DFT results

diamond cubic Si in Fd-3m, N on Si's site next to S on Si's site, charge 0, spin 1/2, about C3v symmetry, nucleus: Si with 4 Si at 2.36 to 2.37 Å, 5.92 Å from the atom with the most spin, mean of 6 alike / HSE06 (remark: the cell is far too small for this state; sensitive to the k-mesh; the isotropic part lacks core polarization) / smallest-magnitude principal value of the ²⁹Si hyperfine tensor: -15.8 MHz / intermediate-magnitude principal value of the ²⁹Si hyperfine tensor: -16.0 MHz / ²⁹Si principal hyperfine coupling constant of largest magnitude: -17.2 MHz
4H-silicon carbide in P6₃mc, pair made of a C vacancy and a vanadium substitutional on Si, 4H polytype, charge 0, spin 1/2, on the hexagonal site of C and the hexagonal site of Si, about Cs symmetry, nucleus: Si with 3 C at 1.88 to 1.93 Å, 2.72 Å from the atom with the most spin / HSE06 (remark: the isotropic part lacks core polarization) / smallest-magnitude principal value of the ²⁹Si hyperfine tensor: 208 MHz / intermediate-magnitude principal value of the ²⁹Si hyperfine tensor: 208 MHz / ²⁹Si principal hyperfine coupling constant of largest magnitude: 278 MHz
beta-silicon nitride, Pd substitutional on Si, charge +1, spin 1/2, about Cs symmetry, nucleus: Si with 4 N at 1.72 to 1.73 Å, 3.15 Å from the atom with the most spin, mean of 2 alike / HSE06 (remark: the isotropic part lacks core polarization) / smallest-magnitude principal value of the ²⁹Si hyperfine tensor: -4.18 MHz / intermediate-magnitude principal value of the ²⁹Si hyperfine tensor: -4.68 MHz / ²⁹Si principal hyperfine coupling constant of largest magnitude: -8.64 MHz
low quartz (silica), pair made of a P substitutional on Si and a Ga substitutional on Si, charge +1, spin 1/2, about C1 symmetry, nucleus: Si with 4 O at 1.59 to 1.69 Å, 1.69 Å from the atom with the most spin / HSE06 (remark: HSE06, which gave the structure, may spread the hole too far; the isotropic part lacks core polarization) / smallest-magnitude principal value of the ²⁹Si hyperfine tensor: 27.9 MHz / intermediate-magnitude principal value of the ²⁹Si hyperfine tensor: 29.3 MHz / ²⁹Si principal hyperfine coupling constant of largest magnitude: 30.4 MHz
hafnon (hafnium silicate), Ni substitutional on Hf, charge -2, spin 1, about C2v symmetry, nucleus: Si with 4 O at 1.61 to 1.63 Å, 2.71 Å from the atom with the most spin / HSE06 (remark: the isotropic part lacks core polarization) / smallest-magnitude principal value of the ²⁹Si hyperfine tensor: 0.45 MHz / intermediate-magnitude principal value of the ²⁹Si hyperfine tensor: 2.13 MHz / ²⁹Si principal hyperfine coupling constant of largest magnitude: 2.78 MHz